First-principles data

At the HSE06 level, Sc3VO6 in R-3 shows a theoretical VBM–CBM gap of 2.94 eV.